First-principles data

Sc4SbS3 in P63/mmc | DFT-r2SCAN | absorptive part of the interband relative permittivity at 0.5 eV: 70 | absorptive part of the interband relative permittivity at 0.75 eV: 49 | absorptive part of the interband relative permittivity at 1 eV: 32 | absorptive part of the interband relative permittivity at 1.25 eV: 19 | absorptive part of the interband relative permittivity at 1.5 eV: 9.7 | absorptive part of the interband relative permittivity at 2 eV: 6.0
MgAl in I41/a | DFT-r2SCAN | absorptive part of the interband relative permittivity at 0.5 eV: 97 | absorptive part of the interband relative permittivity at 0.75 eV: 62 | absorptive part of the interband relative permittivity at 1 eV: 52 | absorptive part of the interband relative permittivity at 1.25 eV: 55 | absorptive part of the interband relative permittivity at 1.5 eV: 59 | absorptive part of the interband relative permittivity at 2 eV: 39
Pd8SnBi2 in Immm | DFT-r2SCAN | absorptive part of the interband relative permittivity at 0.5 eV: 81 | absorptive part of the interband relative permittivity at 0.75 eV: 47 | absorptive part of the interband relative permittivity at 1 eV: 35 | absorptive part of the interband relative permittivity at 1.25 eV: 29 | absorptive part of the interband relative permittivity at 1.5 eV: 24 | absorptive part of the interband relative permittivity at 2 eV: 19
PdPtGe4 in Pnc2 | DFT-r2SCAN | absorptive part of the interband relative permittivity at 0.5 eV: 40 | absorptive part of the interband relative permittivity at 0.75 eV: 26 | absorptive part of the interband relative permittivity at 1 eV: 29 | absorptive part of the interband relative permittivity at 1.25 eV: 36 | absorptive part of the interband relative permittivity at 1.5 eV: 36 | absorptive part of the interband relative permittivity at 2 eV: 22